crystal  system  functional  remark  thermochemical onset at 0 K [eV]
gas-phase IrH⁺ production via e⁻ + IrH(CO) → IrH⁺ + CO + 2e⁻  -  PBE0-D3(BJ)//ωB97X-D3(BJ)  not checked against measurements; includes a large, rough spin-orbit shift  11.36
the gas-phase dissociative ionization e⁻ + WCl5(AsH3) → WCl5 + AsH3⁺ + 2 e⁻  -  B2GP-PLYP-D3(BJ)//ωB97X-D3(BJ)  not checked against measurements  10.35
gas-phase dissociative electron attachment e⁻ + Ag(MeCp) → Ag + MeCp⁻  -  ωB97M-V//ωB97X-D3(BJ)  not checked against measurements  -0.17
gas-phase ion-pair formation e⁻ + GaMe(NiPr2) → Ga(NiPr2)⁺ + CH3⁻ + e⁻  -  PBE0-D3(BJ)//ωB97X-D3(BJ)  not checked against measurements  8.11
gas-phase dissociative ionization e⁻ + MeSO3H → CH3SO2⁺ + OH + 2 e⁻  parent molecule: methanesulfonic acid  PBE0-D3(BJ)//ωB97X-D3(BJ)  not checked against measurements  12.49
gas-phase dissociative electron attachment e⁻ + Ir(acac)(C4H6) → Ir(C4H6)⁻ + acac  acac: acetylacetonato, ligand: butadiene  r²SCAN-D4//ωB97X-D3(BJ)  not checked against measurements  4.09
gas-phase dissociative ionization e⁻ + SnMe3Br → SnMe2Br + CH3⁺ + 2 e⁻  -  CCSD(T)//ωB97X-D3(BJ)  not checked against measurements  12.77
dissociative attachment process e + LaCl2(SH) → Cl + LaCl(SH)⁻ in the gas phase  -  CCSD(T)//ωB97X-D3(BJ)  not checked against measurements  3.86
gas-phase electron-impact dissociative ionization e + AsOI2 → AsOI⁺ + I + 2e  -  ωB97M-V//ωB97X-D3(BJ)  not checked against measurements  9.75
gas-phase dissociative ionization e⁻ + Sn(NMe2)2 → Sn(NMe2)⁺ + NMe2 + 2 e⁻  -  B2GP-PLYP-D3(BJ)//ωB97X-D3(BJ)  not checked against measurements  8.82
gas-phase dissociative ionization e⁻ + AsH(vinyl) → As(vinyl) + H⁺ + 2 e⁻  -  B2GP-PLYP-D3(BJ)//ωB97X-D3(BJ)  not checked against measurements  16.42
gas-phase CHF2CHF⁺ production via e⁻ + CF3CHFCHF2 → CHF2CHF⁺ + CF3 + 2e⁻  parent molecule: 1,1,1,2,3,3-hexafluoropropane  B2GP-PLYP-D3(BJ)//ωB97X-D3(BJ)  this method's mean absolute error is over its lab check's limit  13.18
the gas-phase ion-pair formation e⁻ + SOCl2 → SOCl⁺ + Cl⁻ + e⁻  -  B2GP-PLYP-D3(BJ)//ωB97X-D3(BJ)  not checked against measurements  8.09
formation of the ion–neutral complex InO⁺ from InOBr by electron impact in the gas phase (other products: Br + 2e⁻)  -  CCSD(T)//ωB97X-D3(BJ)  not checked against measurements; a large triples correction  11.67
gas-phase DEA reaction CF3SH + e⁻ → CF3S + H⁻  parent molecule: trifluoromethanethiol  ωB97M-V//ωB97X-D3(BJ)  not checked against measurements  3.10
the gas-phase ion-pair formation e⁻ + GeMeI → GeMe⁺ + I⁻ + e⁻  -  B2GP-PLYP-D3(BJ)//ωB97X-D3(BJ)  not checked against measurements  6.97
gas-phase DEA reaction MoCl(NH2) + e⁻ → Mo(NH2) + Cl⁻  -  CCSD(T)//ωB97X-D3(BJ)  not checked against measurements; a structure keeps a stray imaginary mode  0.95
e + Rh(O2CH) → Rh+ + O2CH- + e (ion-pair production, gas phase)  -  CCSD(T)//ωB97X-D3(BJ)  not checked against measurements; an atom's spin-orbit lowering may be too small  7.69
gas-phase ion-pair production with cation rearrangement (e⁻ + GeH2(SiH3) → GeH(SiH3)⁺ + H⁻ + e⁻)  -  ωB97M-V//ωB97X-D3(BJ)  not checked against measurements  9.64
the gas-phase dissociative electron attachment e⁻ + SiHClBr → SiClBr⁻ + H  -  B2GP-PLYP-D3(BJ)//ωB97X-D3(BJ)  not checked against measurements  0.69
the gas-phase dissociative ionization e⁻ + AlMe2(OPh) → AlMe(OPh)⁺ (rearranged) + CH3 + 2 e⁻  -  ωB97M-V//ωB97X-D3(BJ)  not checked against measurements  9.86
gas-phase electron-impact dissociative ionization e + Al(O)H → AlH⁺ + O + 2e  -  CCSD(T)//ωB97X-D3(BJ)  not checked against measurements  13.50
gas-phase dissociative ionization e⁻ + Ti(OtBu)2 → Ti(OtBu) + OtBu⁺ (rearranged) + 2 e⁻  -  B2GP-PLYP-D3(BJ)//ωB97X-D3(BJ)  not checked against measurements; a ground state's spin is unsure; spin-contaminated  11.10
gas-phase dissociative ionization e⁻ + BCl2(NHtBu) → BCl(NHtBu) + Cl⁺ + 2 e⁻  -  PBE0-D3(BJ)//ωB97X-D3(BJ)  not checked against measurements  17.99
process e⁻ + InH(OH) → InH + OH⁻ (dissociative attachment, gas phase)  -  ωB97M-V//ωB97X-D3(BJ)  not checked against measurements  0.71
gas-phase dissociative ionization e⁻ + MoOCl(NMe2) → MoO(NMe2) + Cl⁺ + 2 e⁻  -  r²SCAN-D4//ωB97X-D3(BJ)  not checked against measurements; a ground state's spin is unsure  17.49
gas-phase dissociative electron attachment e⁻ + InMe(SH) → InMe + SH⁻  -  CCSD(T)//ωB97X-D3(BJ)  not checked against measurements  -0.49
Se⁻ + SiH3 channel in DEA to Se(SiH3) in the gas phase  -  PBE0-D3(BJ)//ωB97X-D3(BJ)  not checked against measurements  1.18
gas-phase DEA reaction CHBr3 + e⁻ → CHBr2 + Br⁻  -  CCSD(T)//ωB97X-D3(BJ)  not checked against measurements  -0.74
the gas-phase dissociative electron attachment e⁻ + MgMe → Mg + CH3⁻  -  CCSD(T)//ωB97X-D3(BJ)  not checked against measurements  0.96
dissociative electron ionisation of an isolated BOF2 molecule giving neutral BOF, F⁺ and 2 outgoing electrons  -  ωB97M-V//ωB97X-D3(BJ)  not checked against measurements  20.58
gas-phase electron-impact dissociative ionization e + MoOF4 → MoF4⁺ + O + 2e  -  B2GP-PLYP-D3(BJ)//ωB97X-D3(BJ)  not checked against measurements  15.59